Crystal & System & Theory & Remark & Enthalpy minus the summed enthalpies of the isolated reactants, all at 298 K [kJ mol⁻¹] \\
\hline
the product complex of the gas-phase protolysis Rh(CH2CHCH2)(CO)2 + CH3OH → Rh(CH3O)(CO)2 + CH3CHCH2 & singlet & PW6B95-D3(BJ)//ωB97X-D3(BJ) & not checked against measurements & 8.9 \\